DFT results

r2SCAN+rVV10//rev-vdW-DF2 predicts that the reaction CH3C(O)NCH* → CH3C(O)NC* + H* on Ru(10-15) (remark: the same calculation in rev-vdW-DF2 missed its lab check) has a barrier height from the adsorbed reactant to the transition state of 0.38 eV.
optB88-vdW//rev-vdW-DF2 predicts that the reaction Mo(OH)Cl4* → MoCl4* + OH* on Mo(110) (remark: the same calculation in rev-vdW-DF2 missed its lab check) has a barrier height from the adsorbed reactant to the transition state of 0.28 eV.